PBE0-D3(BJ)/SMD//B3LYP-D4 gives the aqueous cleavage of the Si-O bond of Si(OH)2F-OSiH3 (a cluster model of SiO2) by NH3 (3 further explicit waters, etchant at 1 mol/L, associative path) (remark: this method missed its lab check) a Gibbs energy barrier at 25 °C (largest rise from the reactants or any minimum reached first) of 91.9 kJ/mol and a log10 of the Eyring rate per bond in s⁻¹ (25 °C, 1 mol/L of etchant) of -3.3. LC-ωPBE-D3(BJ)/SMD//B3LYP-D4 gives the aqueous cleavage of the Ge-H bond of GeH(GeH3)2-H (a cluster model of germanium) by OH⁻ (6 further explicit waters, etchant at 1 mol/L, direct path with no adduct) (remark: this method missed its lab check; ωB97M-V's barriers for Ge and SiGe are far above those from measured etch rates) a Gibbs energy barrier at 25 °C (largest rise from the reactants or any minimum reached first) of 122.8 kJ/mol and a log10 of the Eyring rate per bond in s⁻¹ (25 °C, 1 mol/L of etchant) of -8.7. ωB97M-V/C-PCM//B3LYP-D4 predicts that the aqueous cleavage of the Si-B bond of Si(OH)3-BH3⁻ (a cluster model of boron-doped silicon) by OH⁻ (3 further explicit waters, etchant at 1 mol/L, a second alternative to the lowest path found, direct path with no adduct) (remark: this method missed its lab check; continuum solvation is poor at so high a charge) has a Gibbs energy barrier at 25 °C (largest rise from the reactants or any minimum reached first) of 163.1 kJ/mol. r²SCAN-D4/SMD//B3LYP-D4 predicts that the aqueous cleavage of the Si-O bond of Si(OH)3-OCH3 (a cluster model of deposited SiO2) by F⁻ (3 additional explicit water molecules, 1 M etchant, associative mechanism) (remark: this method missed its lab check) has a Gibbs energy barrier at 25 °C (largest rise from the reactants or any minimum reached first) of 58.3 kJ/mol and a log10 of the Eyring rate per bond in s⁻¹ (25 °C, 1 mol/L of etchant) of 2.6. r²SCAN-D4/SMD//B3LYP-D4 gives the aqueous cleavage of the Si-O bond of Si(OH)3-OCH3 (a cluster model of deposited SiO2) by HF with H3O⁺ (3 further explicit waters, etchant at 1 mol/L, its parts already together, associative path) (remark: this method missed its lab check) a Gibbs energy barrier at 25 °C (largest rise from the reactants or any minimum reached first) of 50.8 kJ/mol and a log10 of the Eyring rate per bond in s⁻¹ (25 °C, 1 mol/L of preassociated etchant) of 3.9. ωB97M-V/SMD//B3LYP-D4 gives the aqueous cleavage of the Si-P bond of SiH2(OH)-PH2 (a cluster model of phosphorus-doped silicon) by HF2⁻ (3 additional explicit water molecules, 1 M etchant, associative mechanism) (remark: this method missed its lab check; rough, as its top isn't a saddle) a Gibbs energy barrier at 25 °C (largest rise from the reactants or any minimum reached first) of 49.6 kJ/mol, a log10 of the Eyring rate per bond in s⁻¹ (25 °C, 1 mol/L of etchant) of 4.1 and a log10 of the second-order Eyring rate constant per bond in L mol⁻¹ s⁻¹ (25 °C, dilute limit) of 4.1. PBE0-D3(BJ)/SMD//B3LYP-D4 predicts that bond-breaking attack by aqueous F⁻, with NH₄⁺ present, on the Si–C bond of the low-k SiOCH model cluster Si(OH)₃–CH₃ (3 further explicit waters, etchant at 1 mol/L, its parts already together, an alternative to the lowest path found, dissociative path) (remark: this method missed its lab check; rough, as a constrained structure stands in for a saddle) has a Gibbs energy barrier at 25 °C (largest rise from the reactants or any minimum reached first) of 187.2 kJ/mol. LC-ωPBE-D3(BJ)/SMD//B3LYP-D4 predicts that the aqueous cleavage of the Si-O bond of Si(OSiH3)(OH)2-OSiH3 (a cluster model of SiO2) by water (helped by HF) (3 further explicit waters, etchant at 1 mol/L, associative path) (remark: this method missed its lab check) has a Gibbs energy barrier at 25 °C (largest rise from the reactants or any minimum reached first) of 89.0 kJ/mol and a log10 of the Eyring rate per bond in s⁻¹ (25 °C, 1 mol/L of etchant) of -2.8. PBE0-D3(BJ)/SMD//B3LYP-D4 predicts that the aqueous cleavage of the Si-O bond of Si(CH3)3-OSiH3 (a cluster model of a low-k organosilicate) by HF2⁻ (3 further explicit waters, etchant at 1 mol/L, an alternative to the lowest path found, direct path with no adduct) (remark: this method missed its lab check) has a Gibbs energy barrier at 25 °C (largest rise from the reactants or any minimum reached first) of 98.5 kJ/mol. LC-ωPBE-D3(BJ)/SMD//B3LYP-D4 predicts that Ta–N bond cleavage in TaO(OH)₂-NHTaO(OH)₂ (a cluster model of an oxidized tantalum nitride surface) by H₃PO₄ in aqueous solution (3 additional explicit H₂O, etchant at 1 mol L⁻¹, path starting with binding of the new group at the metal center) (remark: this method missed its lab check; the metal has fewer neighbors than in many solids, so may react far more easily than its film; the metal may hold too few waters; ωB97M-V's barriers on metals are below measured ones; forms with a further bridge, which can be much lower, were left out) has a Gibbs energy barrier at 25 °C (largest rise from the reactants or any minimum reached first, even off the path) of 74.1 kJ/mol and a log10 of the Eyring rate per bond in s⁻¹ (25 °C, 1 mol/L of etchant) of -0.2. ωB97M-V/SMD//B3LYP-D4 predicts that the Sn-O bond-breaking reaction in wet etching of Sn silicate by aqueous HF (cluster model Sn(OH)₃-OSi(OH)₃) (3 additional explicit H₂O, etchant at 1 mol L⁻¹, path starting with binding of the new group at the metal center) (remark: this method missed its lab check; the metal has fewer neighbors than in many solids, so may react far more easily than its film; the metal may hold too few waters; ωB97M-V's barriers on metals are below measured ones; forms with a further bridge, which can be much lower, were left out) has a Gibbs energy barrier at 25 °C (largest rise from the reactants or any minimum reached first, even off the path) of 48.2 kJ/mol and a log10 of the Eyring rate per bond in s⁻¹ (25 °C, 1 mol/L of etchant) of 4.4. r²SCAN-D4/SMD//B3LYP-D4 gives the aqueous oxidation of the Si-H bond of SiF3-H by H2O2 (3 further explicit waters, etchant at 1 mol/L, multistep oxidation) (remark: this method missed its lab check) a Gibbs energy barrier at 25 °C (largest rise from the reactants or any minimum reached first) of 28.4 kJ/mol and a log10 of the Eyring rate per bond in s⁻¹ (25 °C, 1 mol/L of etchant) of 7.8. LC-ωPBE-D3(BJ)/SMD//B3LYP-D4 predicts that the aqueous cleavage of the Ge-S bond of Ge(OH)3-SGeH3 (a cluster model of sulfur-passivated germanium) by HCl (alternative to the most favorable pathway found, direct with no intermediate adduct, 3 additional explicit H₂O, 1 M preformed etchant complex) (remark: this method missed its lab check) has a Gibbs energy barrier at 25 °C (largest rise from the reactants or any minimum reached first) of 80.0 kJ/mol. ωB97M-V/SMD//B3LYP-D4 gives Si-Si bond hydrolysis (Si cluster model: Si(SiH₃)(OH)₂-SiH₃, assisting base: ethylenediamine, solvent: water) (3 additional explicit H₂O, etchant at 1 mol L⁻¹, alternative pathway (associative) rather than the lowest found) (remark: this method missed its lab check) a Gibbs energy barrier at 25 °C (largest rise from the reactants or any minimum reached first) of 59.2 kJ/mol. LC-ωPBE-D3(BJ)/SMD//B3LYP-D4 gives the aqueous cleavage of the Si-O bond of Si(OH)3-OAl(OH)3⁻ (a cluster model of a silicate of Al) by water (helped by H3PO4) (3 further explicit waters, etchant at 1 mol/L, associative path) (remark: this method missed its lab check; the metal has fewer neighbors than in many solids, so may react far more easily than its film; the metal may hold too few waters; forms with a further bridge, which can be much lower, were left out) a Gibbs energy barrier at 25 °C (largest rise from the reactants or any minimum reached first) of 77.6 kJ/mol and a log10 of the Eyring rate per bond in s⁻¹ (25 °C, 1 mol/L of etchant) of -0.8. ωB97M-V/SMD//B3LYP-D4 gives the aqueous cleavage of the In-As bond of InCl2(H2O)-AsH2 (a cluster model of InAs) by H3PO4 (3 further explicit waters, etchant at 1 mol/L, a path on which the metal first binds the new group) (remark: this method missed its lab check; the metal has fewer neighbors than in many solids, so may react far more easily than its film; the metal may hold too few waters; ωB97M-V's barriers on metals are below measured ones) a Gibbs energy barrier at 25 °C (largest rise from the reactants or any minimum reached first) of 62.1 kJ/mol and a log10 of the Eyring rate per bond in s⁻¹ (25 °C, 1 mol/L of etchant) of 1.9. ωB97M-V/SMD//B3LYP-D4 predicts that the aqueous cleavage of the Ge-O bond of Ge(OH)2F-OGe(OH)3 (a cluster model of GeO2) by HF2⁻ (3 further explicit waters, etchant at 1 mol/L, an alternative to the lowest path found, associative path) (remark: this method missed its lab check) has a Gibbs energy barrier at 25 °C (largest rise from the reactants or any minimum reached first) of 42.2 kJ/mol. ωB97M-V/C-PCM//B3LYP-D4 predicts that the aqueous cleavage of the Ge-Ge bond of Ge(GeH3)(SiH3)(OH)-GeH3 (a cluster model of SiGe) by HF (3 further explicit waters, etchant at 1 mol/L, direct path with no adduct) (remark: this method missed its lab check; ωB97M-V's barriers for Ge and SiGe are far above those from measured etch rates) has a Gibbs energy barrier at 25 °C (largest rise from the reactants or any minimum reached first) of 141.3 kJ/mol and a log10 of the Eyring rate per bond in s⁻¹ (25 °C, 1 mol/L of etchant) of -12.0. PBE0-D3(BJ)/SMD//B3LYP-D4 gives the aqueous cleavage of the Si-C bond of Si(OH)3-CH(SiH3)2 (a cluster model of SiC or SiCO) by HF (3 further explicit waters, etchant at 1 mol/L, associative path) (remark: this method missed its lab check) a Gibbs energy barrier at 25 °C (largest rise from the reactants or any minimum reached first) of 129.2 kJ/mol and a log10 of the Eyring rate per bond in s⁻¹ (25 °C, 1 mol/L of etchant) of -9.8. ωB97M-V/SMD//B3LYP-D4 gives the aqueous cleavage of the Al-O bond of [Al(OH)3-OSi(OH)3]⁻ (a cluster model of a silicate of Al) by H2O2 (keeping its O-O bond) (with 3 more explicit water molecules and 1 mol dm⁻³ etchant, entering group attaches to the metal first, not the most favourable route found) (remark: this method missed its lab check; the metal has fewer neighbors than in many solids, so may react far more easily than its film; the metal may hold too few waters; ωB97M-V's barriers on metals are below measured ones; forms with a further bridge, which can be much lower, were left out) a Gibbs energy barrier at 25 °C (largest rise from the reactants or any minimum reached first) of 83.3 kJ/mol. ωB97M-V/C-PCM//B3LYP-D4 predicts that the aqueous cleavage of the Ge-F bond of [GeF5-F]²⁻ by water (3 further explicit waters, in pure water, dissociative path) (remark: this method missed its lab check; continuum solvation is poor at so high a charge) has a Gibbs energy barrier at 25 °C (largest rise from the reactants or any minimum reached first) of 99.8 kJ/mol and a log10 of the Eyring rate per bond in s⁻¹ (25 °C, in pure water) of -4.7. PBE0-D3(BJ)/SMD//B3LYP-D4 predicts that the aqueous cleavage of the Si-O bond of Si(OH)2-O in the ring Si(OH)2O(SiH2O)4 (a cluster model of SiO2) by F⁻ (3 additional explicit water molecules, 1 M etchant, associative mechanism) (remark: this method missed its lab check) has a Gibbs energy barrier at 25 °C (largest rise from the reactants or any minimum reached first) of 57.8 kJ/mol and a log10 of the Eyring rate per bond in s⁻¹ (25 °C, 1 mol/L of etchant) of 2.7. LC-ωPBE-D3(BJ)/SMD//B3LYP-D4 predicts that Si-O bond breaking (Ga silicate cluster: Si(OH)₃-OGa(OH)₂(H₂O), attacking species: H2O, solvent: water) (associative mechanism in pure water, 3 extra explicit H2O, alternative to the lowest-energy path found) (remark: this method missed its lab check; the metal has fewer neighbors than in many solids, so may react far more easily than its film; the metal may hold too few waters; forms with a further bridge, which can be much lower, were left out) has a Gibbs energy barrier at 25 °C (largest rise from the reactants or any minimum reached first) of 73.8 kJ/mol. r²SCAN-D4/SMD//B3LYP-D4 gives the aqueous cleavage of the Si-Si bond of SiH(SiH3)2-SiH3 (a cluster model of silicon) by two HF (3 further explicit waters, etchant at 1 mol/L, its parts already together, associative path) (remark: this method missed its lab check) a Gibbs energy barrier at 25 °C (largest rise from the reactants or any minimum reached first) of 133.3 kJ/mol and a log10 of the Eyring rate per bond in s⁻¹ (25 °C, 1 mol/L of preassociated etchant) of -10.6.